DFT results

[ωB97M-V//ωB97X-D3(BJ)] O⁻ production by DEA to gas-phase PO2 with PO as the neutral fragment (remark: not checked against measurements): thermochemical threshold energy at 0 K = 3.64 eV
[PBEsol ΔSCF on r2SCAN+rVV10 geometries] bare amorphous InGaZnO4 substrate, F atom (bonded to W, and to Zn of the surface) of intact adsorbed WF6, adsorption density 0.86 nm⁻² (remark: its lab check passed, but had no case like this; one small patch, and a learned potential made the glass; partly dissociated, with a bond stretched by over 18%; a bond of the surface opens): core-level F 1s binding energy (from the vacuum level of the adsorbate-free surface, calibrated to one measured line) = 691.17 eV
[ωB97M-V//ωB97X-D3(BJ)] gas-phase dissociation SeMe(vinyl) → SeMe + C2H3 (remark: not checked against measurements): bond dissociation energy at 0 K = 3.08 eV
[optB88-vdW//rev-vdW-DF2] AlH2 on Al-terminated Al3Ta(110) (remark: the same calculation in rev-vdW-DF2 missed its lab check): formation energy (against Al(s) and H2(g)) = -0.21 eV
[DD-PBE0] a-InGaZnO (In:Ga:Zn = 3:2:1) with one O atom replaced by N, at an O site originally bonded to Ga at 1.88 Å, Zn at 2.15 Å, In at 2.17 Å, Ga at 2.25 Å (remark: a learned potential made the glass; not checked against measurements, and a related check on crystals missed; one site in one model): transition level below conduction band (+1/-1) = 1.57 eV, transition level above valence band (+1/-1) = 1.75 eV
[r2SCAN+rVV10] β-phase Si3N4 (0001) surface with areal densities of 6.0 NH2/nm² and 6.0 NH/nm², gain peak (mostly the N-H stretch of weakly hydrogen-bonded NH bonded to two Si) in the infrared difference spectrum (after less before, reacting groups only, field normal to the surface, 20 cm-1 line width) of the step N-H* + SiH3(NiPr2) → N-SiH3* + HNiPr2, lateral cell size 1.5 nm² (remark: not checked against measurements; the product may have lower forms): infrared intensity gained (per cell, as that of one line of the same height) = 10 km/mol
[LAK on r2SCAN geometries] non-crystalline Ga-Zn oxide of metal composition Ga:Zn = 2:1, Ga atom (bonded to 4 O; to 5 O without the defect; 2.21 Å from the defect) at an O vacancy holding two H (charge 0; as two H on metals; the missing O was bonded to 3 Ga; nearest metals Ga at 1.6 Å, Ga at 2.2 Å, Ga at 3.1 Å, Zn at 3.2 Å and Ga at 3.3 Å) (remark: such values missed their lab check; a learned potential made the glass; the sign means little, as η is near 1): quadrupole coupling C_Q of ⁷¹Ga = 13.7 MHz
[r2SCAN + Boltzmann transport] Si-adsorbed bcc Mo(100), 1 Si atom per simulation cell, cell cross-section parallel to the surface: 159 Å² (remark: this method missed its lab check; the bare face reconstructs in this cell): diffuseness 1 - p of electron scattering (share of drift momentum lost, 0 if specular) = 0.738, added resistivity times thickness per surface of a thick film = 9.44 μΩ cm nm, diffuse-scattering cross-section per defect = 16.5 Å², rise in resistivity times thickness over the clean surface's, scaled to one defect per nm² = 2.12 μΩ cm nm
[transition-state theory on ωB97M-V//r2SCAN+rVV10] a-SiO2 slab with 4.1 surface OH per nm², reaction O-H* + Ir(acac)3 → O-Ir(acac)2* + Hacac (Ir(acac)3 = tris(acetylacetonato)iridium) at a full inhibitor layer of (dimethylamino)trimethylsilane (bound by SiMe3(NMe2) + H* → SiC3H9* + C2H7N; 2.8 per nm²), less one molecule per cell,, 10 Pa gas pressure, 1.45 nm² cell (remark: not checked against measurements; from a constrained structure, not a true saddle; one patch of a glass that a learned potential made; the slab has a lower form; the top may be a constrained point on the way into the layer; with estimated vibrations): log10 of the net rate per site in s⁻¹, ignoring competing reactions (150 °C) = -15.6, log10 of the net rate per site in s⁻¹, ignoring competing reactions (250 °C) = -13.5, log10 of the net rate per site in s⁻¹, ignoring competing reactions (350 °C) = -12.1
[PBEsol + Boltzmann transport with a constant relaxation time] HfOsSi (space group P-62m), r2SCAN lattice parameters and atomic positions (remark: the same calculation in r2SCAN missed its lab check on Hall coefficients for a constant mean free path; a component's sign depends on the scattering that is assumed; so anisotropic that a polycrystal's value can lie far from the mean): ordinary weak-field Hall coefficient at 295 K (negative if electron-like) (field along a) = -0.106 ×10⁻¹⁰ m³/C, ordinary weak-field Hall coefficient at 295 K (negative if electron-like) (field along c) = -13.0 ×10⁻¹⁰ m³/C, ordinary weak-field Hall coefficient at 295 K (negative if electron-like) (averaged over directions) = -4.39 ×10⁻¹⁰ m³/C
[RPBE//r2SCAN+rVV10] chlorinated monoclinic HfO2(-111), with 9.2 Cl per nm², reaction Hf(N2H4)* + N2H4(g) → Hf(N2H4)2* at a top Hf atom (originally bonded to 4 O and 3 Cl), 1.31 nm² cell (remark: not checked against measurements; includes the strain of a crowded layer; may include a rearrangement of the surface): reaction energy of the ligand's uptake = -0.09 eV
[r2SCAN] amorphous oxide with a metal composition of In:Ga:Zn = 1:3:2, Ga atom (bonded to 4 O; 3.97 Å from the defect) at interstitial H (charge -1; as H on metal; nearest metals Zn at 1.6 Å, Ga at 2.2 Å, Zn at 2.7 Å, Ga at 2.9 Å and In at 3.0 Å) (remark: not checked against measurements; a learned potential made the glass; usually not the lowest form at this charge; without the cell's charged background, about 0.2 eV higher per unit of positive charge; with the core hole its sign may differ): initial-state Ga 1s binding-energy shift (relative to its element's mean in the defect-free film) = 0.04 eV, initial-state Ga 1s binding-energy shift (relative to the same atom without the defect) = 0.06 eV
[r2SCAN (VASP)] gold (Au) (space group Fm-3m), Y_Au at the ISF on the (111) plane: relaxation volume (far from the fault) = 8.5 Å³
[r2SCAN-D4//ωB97X-D3(BJ)] gaseous AcOH, name: acetic acid: adiabatic ionization energy = 10.22 eV
[ωB97M-V//ωB97X-D3(BJ)] gaseous GaEt2Cl, name: chlorodiethylgallium (remark: not checked against measurements): adiabatic ionization energy = 8.74 eV, adiabatic electron affinity = 0.47 eV, anion vertical detachment energy = 1.47 eV
[scalar-relativistic r2SCAN] single gas-phase pair of neutral Rb and Sb atoms, energetically most favorable electronic state identified: highest occupied orbital energy (0.3 Å apart) = -4.03 eV, highest occupied orbital energy (0.35 Å apart) = -3.58 eV, highest occupied orbital energy (0.4 Å apart) = -2.70 eV, highest occupied orbital energy (0.45 Å apart) = -4.05 eV, highest occupied orbital energy (0.5 Å apart) = -3.50 eV, highest occupied orbital energy (0.6 Å apart) = -4.32 eV